First-principles data

formula, space group, functional, total magnetic moment per atom [Bohr magnetons per atom]
vacancy-ordered double perovskite cesium tellurium chloride, #225, DFT-r2SCAN, 0.00